First-principles data

With HSE06, we obtain for a Si atom (bonded to 1 F at 1.58 Å and 3 O at 1.60 to 1.63 Å; bonded to the added F; 1.9 Å into the amorphous SiO2 from the interface) at a regular Si-Si bond with added 2 F (charge 0; 1.1 Å into the amorphous SiO2 from the interface) in a stack of SiO2 on Si(001) (remark: one small model of the interface; atoms move off their sites) an IAO-derived net atomic charge q(Si) in the ground state of 1.88 e.
With HSE06, we obtain for a Si atom (bonded to 1 O at 1.62 Å, 1 F at 1.64 Å and 2 Si at 2.34 to 2.38 Å; bonded to the added F; 0.4 Å into the Si0.75Ge0.25 from the Si0.75Ge0.25/SiO2 interface at the channel's upper face) at an O vacancy with added 2 F (charge 0; 0.2 Å into the Si0.75Ge0.25 from the Si0.75Ge0.25/SiO2 interface at the channel's upper face) in a stack of HfO2/SiO2 on Si0.75Ge0.25(001) pseudomorphically strained to Si (remark: one small model of the interface; the alloy is an ordered stand-in) an IAO-derived net atomic charge q(Si) in the ground state of 1.09 e.